compound; case; method; remark; initial-state oxygen 1s core-electron binding energy minus its mean value in the film without defects [eV]; change in the atom's initial-state O 1s binding energy on introducing the defect [eV]
non-crystalline InGaZnO4 formed by cooling at 3 kelvin per picosecond; "O atom (bonded to 3 In and 1 Zn; 3.34 Å from the defect) at interstitial H (charge -1; as a hydroxyl; nearest metals Ga at 2.4 Å, Ga at 2.4 Å, In at 2.6 Å, In at 2.7 Å and In at 2.9 Å)"; DFT (r2SCAN); "not checked against measurements; a learned potential made the glass; metals trap two of the electrons, and in HSE06 such forms are almost never as stable as charge +1; without the cell's charged background, about 0.2 eV higher per unit of positive charge; with the core hole its sign may differ"; 0.38; -0.07